Simulation summary

## monoclinic IrCuS2(110) [P2_1/m, #11], slab thickness = 12.2 Å
PBEsol+U results
remark: doubtful: it includes the strain energy of another functional's geometry
E_surf: 0.98 J/m^2

## orthorhombic InZn7Ca2 [C222, #21], cadmium atom occupying a zinc lattice site (Cd_Zn) (site 3 of 5), substitution level 1/21
r2SCAN+D3(BJ) results
substitution energy: -0.02 eV

## tetragonal In4Ag3Ba [P4/mmm, #123]
PBEsol+D3(BJ) results
remark: doubtful: it includes the strain energy of another functional's geometry
enthalpy of formation: -0.17 eV atom⁻¹

## triclinic Sn3Ge3Se2Te4 [P1, #1], neutral vacancy on the tellurium sublattice (V_Te) (site 3 of 4), 24-atom supercell
DFT-LDA results
calculated widest DOS gap near the Fermi level E_F: 0.299 eV
calculated HOMO-LUMO energy gap ΔE_HL: 0.299 eV